ErIr4B4 in P42/nmc / PBE / ρ_calc 15.04 g/cm³ / energy relative to competing phases 43 meV/atom / density of states at the Fermi level 0.40 per eV per atom
K2SnBr6 in P4/mnc / r2SCAN+rVV10 / ρ_calc 3.93 g/cm³ / energy relative to competing phases -64 meV/atom / cohesive energy Ec 2.94 eV atom⁻¹; vs experiment: K2SnBr6 (phase not stated): density = 3.783 g/cm³